First-principles data

## Cs3AuPb4 in Pmmn
r2SCAN results
formation energy of the most stable exchange antisite pair: 1.26 eV

## Be3 Cd4 P16 Sn8 Ti1 in I-4
r2SCAN results
formation energy per atom: -0.21 eV/atom

## HfMn2Ga5 in I4/mmm
r2SCAN results
remark: the magnetic order is undecided
magnetic moment: 0.76 μB/atom

## Ca7Cu16SnS16 in P-3m1, (10-10) surface
r2SCAN results
surface energy σ: 0.73 J m-2

## Pd6 Sc1 Sn1 in P4/mmm
r2SCAN results
magnetic moment: 0.00 μB/atom

## L21 Co2NbAl, (110) facet
r2SCAN results
H adsorption energy (r2SCAN): -1.00 eV
S adsorption energy (r2SCAN): -3.44 eV
E_ads(H) − E_ads(S) (r2SCAN): 2.44 eV

## Ga3 Nd1 Zn1 in I4mm
r2SCAN results
remark: 4f levels left out
calculated energy gap: 0.00 eV

## N4 Sc1 Ti3 in R-3m
r²SCAN, Reuss's bound at 300 K results
r2SCAN-calculated K_Reuss at 300 K: 262.6 GPa

## Br6 Cs2 Gd1 Na1 in Fm-3m
HSE06 results
calculated energy gap: 5.28 eV

## Ag1 In1 Te3 Zn1 in C222_1, elements: metals
r2SCAN results
formation energy of the most stable exchange antisite pair: 0.13 eV

## Hf2 Ni2 Si3 in Cmcm, (112) facet, no spin
r2SCAN results
electron work function: 4.31 eV

## Si2 Ta1 Zr2 in P4/mbm, (111) facet
r2SCAN results
surface energy σ: 2.36 J m-2

## Ca3YPd4 in P4/mmm
r2SCAN results
modulus of elasticity in shear: 28 GPa
E-modulus: 74 GPa

## Dy4 O14 Sn1 Zr3 in R-3m
r2SCAN results
cell volume per atom: 13.0 A^3/atom

## Se1 Si1 Zr1 in P4/nmm
r2SCAN results
modulus of elasticity in shear: 58 GPa
E-modulus: 141 GPa

## Ba2 Cu2 Hf1 S5 in C2/m
r2SCAN results
modulus of elasticity in shear: 34 GPa
E-modulus: 85 GPa

## Ba1 O3 Si1 in P2_12_12_1
HSE06 results
calculated direct gap Eg^dir: 6.48 eV
crystal density: 4.38 g/cm³
E_hull (compound itself excluded from the hull): 23 meV atom⁻¹
experiment: density = 4.4 g/cm³ (given as specific gravity)

## Ca1 Pb3 Te4 in Pm-3m, temperature: 300, doping: 20
scattering in proportion to the density of states in r²SCAN with spin-orbit coupling results
thermoelectric power for 10²⁰ electrons/cm³ at 300 K assuming a relaxation time inversely proportional to the density of states: 6 μV/K
Seebeck coefficient at 300 K and a hole concentration of 10²⁰ cm⁻³ (scattering rate proportional to the DOS): -26 μV/K

## As1 Au3 N20 O56 in P-1
HSE06+D3 results
magnetic moment: 0.00 μB/atom

## Ca5 Mn1 O6 in C2/m, (51-1) facet
r2SCAN results
ionization energy: 2.91 eV

## Cu1 La1 S1 Te1 in P2_1/c, neutral vacant Cu site (VCu), Cu-rich
r²SCAN+rVV10 results
formation energy: 0.34 eV

## Al2 Ca2 O5 in Ima2
r²SCAN+rVV10 results
me*: 0.51 m_0

## O6 Pd1 V2 in C2/c
r²SCAN+U+rVV10 results
modulus of elasticity in shear: 21 GPa
E-modulus: 56 GPa

## Dy2Rh3Si in R-3m
r2SCAN results
cell volume per atom: 17.0 A^3/atom